{"compound": "gas-phase dissociative ionization e⁻ + Bi(NMe2)2 → Bi(NMe2) + NMe2⁺ + 2 e⁻", "method": "ωB97M-V//ωB97X-D3(BJ)", "remark": "not checked against measurements; a ground state's spin is unsure; the ion is taken intact, though it has a lower isomer", "thermochemical reaction threshold ΔE(0 K) [eV]": 10.26}
{"compound": "gas-phase dissociative electron attachment e⁻ + F3NO → NF3⁻ (much stretched) + O", "method": "CCSD(T)//ωB97X-D3(BJ)", "remark": "not checked against measurements", "thermochemical reaction threshold ΔE(0 K) [eV]": 1.55}
{"compound": "gas-phase ion-pair formation e⁻ + Hf(NMe2)2(NEtMe) → Hf(NMe2)(NEtMe)⁺ (rearranged) + NMe2⁻ + e⁻", "method": "r2SCAN-D4//ωB97X-D3(BJ)", "remark": "not checked against measurements", "thermochemical reaction threshold ΔE(0 K) [eV]": 8.72}
{"compound": "gas-phase electron-impact dissociative ionization e + Hf(NCO)4 → Hf(NCO)3⁺ + NCO + 2e", "method": "PBE0-D3(BJ)//ωB97X-D3(BJ)", "remark": "not checked against measurements", "thermochemical reaction threshold ΔE(0 K) [eV]": 12.65}
{"compound": "gas-phase dissociative electron attachment e⁻ + Nb(O)Me2 → Nb(O)Me⁻ + CH3", "method": "r2SCAN-D4//ωB97X-D3(BJ)", "remark": "not checked against measurements; a ground state's spin is unsure", "thermochemical reaction threshold ΔE(0 K) [eV]": 1.89}
{"compound": "the gas-phase dissociative electron attachment e⁻ + IrFCl3 → IrFCl2 + Cl⁻", "method": "ωB97M-V//ωB97X-D3(BJ)", "remark": "not checked against measurements", "thermochemical reaction threshold ΔE(0 K) [eV]": -1.32}
{"compound": "gas-phase dissociative electron attachment e⁻ + Mg(EtCp)2 → Mg(EtCp) + EtCp⁻", "method": "PBE0-D3(BJ)//ωB97X-D3(BJ)", "remark": "not checked against measurements", "thermochemical reaction threshold ΔE(0 K) [eV]": 1.68}
{"compound": "gas-phase ion-pair formation e⁻ + InH2Et → InH2⁻ + C2H5⁺ + e⁻", "method": "r2SCAN-D4//ωB97X-D3(BJ)", "remark": "not checked against measurements", "thermochemical reaction threshold ΔE(0 K) [eV]": 9.18}
{"compound": "the gas-phase ion-pair formation e⁻ + ZnBr2 → ZnBr⁺ + Br⁻ + e⁻", "method": "PBE0-D3(BJ)//ωB97X-D3(BJ)", "remark": "not checked against measurements", "thermochemical reaction threshold ΔE(0 K) [eV]": 9.25}
{"compound": "Cl⁻ production by DEA to gas-phase SiH2Cl2 with SiH2Cl as the neutral fragment", "method": "CCSD(T)//ωB97X-D3(BJ)", "remark": "not checked against measurements", "thermochemical reaction threshold ΔE(0 K) [eV]": 1.19}
{"compound": "fragmentation of the vapor-phase tetrahydrofuran adduct GeCl2·THF on electron capture into a neutral chlorine atom and [GeCl·THF]⁻ (a cluster of weakly bound fragments)", "system": "thf: tetrahydrofuran", "method": "r2SCAN-D4//ωB97X-D3(BJ)", "remark": "not checked against measurements", "thermochemical reaction threshold ΔE(0 K) [eV]": 3.21}
{"compound": "I⁻ production by DEA to gas-phase GaI2 with GaI as the neutral fragment", "method": "r2SCAN-D4//ωB97X-D3(BJ)", "remark": "not checked against measurements", "thermochemical reaction threshold ΔE(0 K) [eV]": -1.72}
{"compound": "gas-phase DI channel e⁻ + SnHF → 2e⁻ + SnH⁺ + F", "method": "PBE0-D3(BJ)//ωB97X-D3(BJ)", "remark": "not checked against measurements", "thermochemical reaction threshold ΔE(0 K) [eV]": 12.16}
{"compound": "the gas-phase dissociative electron attachment e⁻ + ZrHCl3 → ZrHCl2⁻ + Cl", "method": "PBE0-D3(BJ)//ωB97X-D3(BJ)", "remark": "not checked against measurements; a ground state's spin is unsure", "thermochemical reaction threshold ΔE(0 K) [eV]": 3.73}
{"compound": "gas-phase dissociative ionization e⁻ + SiCpF3 → SiF3⁺ + Cp + 2 e⁻", "method": "B2GP-PLYP-D3(BJ)//ωB97X-D3(BJ)", "remark": "not checked against measurements", "thermochemical reaction threshold ΔE(0 K) [eV]": 12.59}
{"compound": "gas-phase DI channel e⁻ + PtF5 → 2e⁻ + PtF4⁺ + F", "method": "B2GP-PLYP-D3(BJ)//ωB97X-D3(BJ)", "remark": "not checked against measurements", "thermochemical reaction threshold ΔE(0 K) [eV]": 13.72}
{"compound": "gas-phase dissociative electron attachment e⁻ + MoO2Cl2(OMe2) → MoOCl2(OMe2) + O⁻", "method": "B2GP-PLYP-D3(BJ)//ωB97X-D3(BJ)", "remark": "not checked against measurements", "thermochemical reaction threshold ΔE(0 K) [eV]": 4.67}
{"compound": "capture of a free electron by vapor-phase GeH3(NCO) with dissociation to GeH3⁻ + NCO", "method": "r2SCAN-D4//ωB97X-D3(BJ)", "remark": "not checked against measurements", "thermochemical reaction threshold ΔE(0 K) [eV]": 2.41}
{"compound": "gas-phase ion-pair formation e⁻ + SnHMe3 → SnMe3⁺ + H⁻ + e⁻", "method": "CCSD(T)//ωB97X-D3(BJ)", "remark": "not checked against measurements", "thermochemical reaction threshold ΔE(0 K) [eV]": 8.91}
{"compound": "dissociative (e,2e) reaction of gas-phase CuF(NH2) leading to neutral Cu(NH2) and the F⁺ ion", "method": "CCSD(T)//ωB97X-D3(BJ)", "remark": "not checked against measurements", "thermochemical reaction threshold ΔE(0 K) [eV]": 21.49}
{"compound": "the gas-phase dissociative ionization e⁻ + PO2I → PO2 + I⁺ + 2 e⁻", "method": "r2SCAN-D4//ωB97X-D3(BJ)", "remark": "not checked against measurements", "thermochemical reaction threshold ΔE(0 K) [eV]": 12.56}
{"compound": "polar dissociation of an isolated AlH3(PH3) molecule to AlH3⁻ and PH3⁺ by electron impact", "method": "B2GP-PLYP-D3(BJ)//ωB97X-D3(BJ)", "remark": "not checked against measurements", "thermochemical reaction threshold ΔE(0 K) [eV]": 10.00}
{"compound": "reaction IrHCl(g) + e⁻ → IrCl⁺(g) + H⁻(g) + e⁻", "method": "CCSD(T)//ωB97X-D3(BJ)", "remark": "not checked against measurements", "thermochemical reaction threshold ΔE(0 K) [eV]": 11.23}
{"compound": "dissociative (e,2e) reaction of gas-phase CHF2Br leading to neutral CHF2 and the Br⁺ ion", "method": "CCSD(T)//ωB97X-D3(BJ)", "thermochemical reaction threshold ΔE(0 K) [eV]": 14.60}
{"compound": "gas-phase dissociative electron attachment e⁻ + GeMe3Et → GeMe3⁻ + C2H5", "method": "B2GP-PLYP-D3(BJ)//ωB97X-D3(BJ)", "remark": "not checked against measurements", "thermochemical reaction threshold ΔE(0 K) [eV]": 2.09}
{"compound": "capture of a free electron by vapor-phase GaF3(CO) with dissociation to GaF3⁻ + CO", "method": "B2GP-PLYP-D3(BJ)//ωB97X-D3(BJ)", "remark": "not checked against measurements", "thermochemical reaction threshold ΔE(0 K) [eV]": -1.28}
{"compound": "the gas-phase dissociative ionization e⁻ + HfO(OH)2 → Hf(OH)2⁺ + O + 2 e⁻", "method": "r2SCAN-D4//ωB97X-D3(BJ)", "remark": "not checked against measurements", "thermochemical reaction threshold ΔE(0 K) [eV]": 13.53}
{"compound": "reaction SeOBr2(g) + e⁻ → SeBr2⁺(g) + O⁻(g) + e⁻", "method": "CCSD(T)//ωB97X-D3(BJ)", "remark": "not checked against measurements", "thermochemical reaction threshold ΔE(0 K) [eV]": 11.14}
{"compound": "dissociative (e,2e) reaction of gas-phase SrF2 leading to neutral SrF and the F⁺ ion", "method": "B2GP-PLYP-D3(BJ)//ωB97X-D3(BJ)", "remark": "not checked against measurements", "thermochemical reaction threshold ΔE(0 K) [eV]": 23.20}
{"compound": "GeI2⁻ + F dissociation channel of electron attachment to an isolated GeFI2 molecule", "method": "r2SCAN-D4//ωB97X-D3(BJ)", "remark": "not checked against measurements", "thermochemical reaction threshold ΔE(0 K) [eV]": 1.66}
{"compound": "gas-phase dissociative ionization e⁻ + BH2Ph → BHPh⁺ + H + 2 e⁻", "method": "ωB97M-V//ωB97X-D3(BJ)", "remark": "not checked against measurements", "thermochemical reaction threshold ΔE(0 K) [eV]": 10.91}
{"compound": "gas-phase dissociative ionization e⁻ + InH2(iPr) → InH(iPr)⁺ + H + 2 e⁻", "method": "ωB97M-V//ωB97X-D3(BJ)", "remark": "not checked against measurements", "thermochemical reaction threshold ΔE(0 K) [eV]": 9.05}